Simulation summary

Crystal & System & Theory & Bulk modulus [GPa] & experiment \\
\hline
cubic magnesium stannide & at 0.5 GPa & PBEsol & 46 & Mg2Sn (Fm-3m) at ambient pressure: bulk modulus = 41.66 GPa (298 K, adiabatic) \\